Computed values

AlMo₃ in Immm, No. 71; PBEsol+DMFT; maximum long-time d-shell magnetic moment in the paramagnetic phase: 0.172 μB; largest instantaneous d-electron local moment: 1.753 μB; quasiparticle mass enhancement factor m*/mb: 1.137
BaPd2Sb2 in I4/mmm, +2.4% uniaxial strain along [100]; PBEsol+DMFT; maximum long-time d-shell magnetic moment in the paramagnetic phase: 0.015 μB; largest instantaneous d-electron local moment: 0.650 μB; quasiparticle mass enhancement factor m*/mb: 1.015